Ba$_{2}$OI$_{2}$ (Ibam) | r2SCAN | share of O p in the valence edge 63 %
BaCdOS (P6$_{3}$mc) | r²SCAN+rVV10 | share of O p in the valence edge 59 %